a shorted capacitor of polar (Pca21) Hf0.5Zr0.5O2 (001) between N-ended TiN(111) electrodes (8 cation planes thick, ordered alloy, rock-salt TiN strained to fit the film, abrupt single-domain model, polarization counted from cubic fluorite, with 1 O added for each outermost cation at its top interface, polarized toward the top interface) was studied in HSE06 band edges on the r²SCAN+rVV10 line-up (remark: this method missed its lab check; an electrode reconstructed), where its Schottky barrier for electrons Φ_Bn (P away from the contact) equals 2.55 eV, its n-type Schottky barrier with polarisation pointing towards the interface equals 2.68 eV, its hole barrier Φ_h at the interface with negative bound polarization charge equals 3.22 eV and its hole Schottky barrier height with polarization pointing toward the interface equals 3.09 eV.